First-principles data

HSE06 hybrid DFT gives the zinc–beryllium complex (Zn_Al–Be_Al) in 2H-aluminum nitride (charge +1, spin 3/2, about Cs symmetry, nucleus: Al with 4 N at 1.87 to 1.92 Å, 3.79 Å from the atom with the most spin, mean of 2 alike) (remark: a lower, rearranged state exists; a state with opposed spins is lower; the ground state is unsure) a quadrupole coupling eQVzz/h of ²⁷Al of 4.11 MHz, a field-gradient asymmetry η of 0.58, a net spin on the atom (in its Voronoi cell) of -0.003 electrons, a net s spin on the atom (in its PAW sphere) of -0.003 electrons, a net p spin on the atom (in its PAW sphere) of -0.004 electrons and a net d spin on the atom (in its PAW sphere) of 0.003 electrons.